DFT results

When carbon on the boron site next to carbon on the nitrogen site in hexagonal BN (at the measured lattice, charge +1, spin 1/2, about C2v symmetry, nucleus: B with 2 N at 1.43 Å and 1 C at 1.54 Å, 1.54 Å from the atom with the most spin, mean of 2 alike) is calculated with DFT-HSE06 (remark: in a test radical the isotropic part was over 25% off the all-electron value), the isotropic ¹¹B hyperfine coupling constant is -18.7 MHz and the axial part b of the boron-11 hyperfine tensor (where A∥ = a + 2b) is 1.19 MHz.